{"compound": "polar Pca2₁ Hf0.25Zr0.75O2 containing Ga on 12.5% of cation sites together with compensating O-site vacancies on 3.12% of O sites", "system": "cell and ions relaxed to zero stress, single Zr21Hf7Ga4O62 SQS cell, single-domain state, 1 along the long axis, 3 along P measured from the fluorite phase", "method": "DFT (LDA)", "remark": "not checked against measurements; the polar phase is strongly distorted", "elastic tensor component C44 [GPa]": 59, "elastic tensor component C55 [GPa]": 53, "elastic tensor component C66 [GPa]": 65}
{"compound": "reaction Ru(tmm)(CO)3* → Ru(CH2C(CH)CH2)(CO)3* + H* on Al-terminated RuAl(100) precovered with 22.3 Ru per nm²", "system": "1.61 nm² cell, tmm: trimethylenemethane", "method": "rev-vdW-DF2", "remark": "the program warned about an electronic state; the search may have missed a lower arrangement of the layer", "d(C–H) at the transition state for the bond being cleaved [angstrom]": 1.65, "magnitude of the imaginary frequency at the transition state in the rigid-slab approximation [cm-1]": 803, "net Bader charge of the adsorbate at the transition state [e]": -1.43, "zero-point energy correction to the forward activation energy [eV]": -0.14}